crystal  symmetry  system  theory  on-site IFC of Pd (isotropic) [eV/Å²]
C  Fd-3m  Pd on C's site, charge +2  DFT-r2SCAN  39.6